formula; symmetry; functional; adsorption energy of O by a learned potential, on a structure that it relaxed and DFT didn't [eV]
tetragonal Pt5TlSi(0 0 1); P4/mmm, tetragonal; learned potential, on a structure that it relaxed and DFT didn't; 2.09